Calculated properties

Pt2S3 in C2/m, P substituting for S (site 3 of 3), 1 in 18 / r2SCAN (remark: doubtful: it includes the strain energy of another functional's geometry) / energy of substitution: 0.1 eV
Pb3SnSSe3 in Pmm2, As on the Se site (site 2 of 3), substituted fraction x = 1/12 / LDA (remark: doubtful: it includes the strain energy of another functional's geometry) / energy of substitution: 1.1 eV
Au7AgIn6Sn2 in Pmm2, Zn on the Sn site (next to 2 Ag and 5 Au), substituted fraction x = 1/4 / SevenNet-l3i5 (machine-learned potential) / energy of substitution: -0.1 eV
HfSnS4 in Imma, In on the Hf site, substituted fraction x = 1/4 / PBEsol / energy of substitution: 4.0 eV
ScHfIrRh in F-43m, Ru on the Rh site, substituted fraction x = 1/8 / MACE-MPA-0 (machine-learned potential) / energy of substitution: 0.3 eV
ilmenite-type ZnSnO3, Zr on the Zn site, substituted fraction x = 1/8 / MACE-MPA-0 (machine-learned potential) / energy of substitution: -3.9 eV
La2Pd3TiSn4 in C222, Bi substituting for Sn (site 2 of 3), 1 in 12 / HSE06 (remark: doubtful: it includes the strain energy of another functional's geometry) / energy of substitution: 0.6 eV
InGa2B2P5 in R3m, As on the P site (site 5 of 5), substituted fraction x = 1/15 / PET-OMAD-S (machine-learned potential) / energy of substitution: 0.6 eV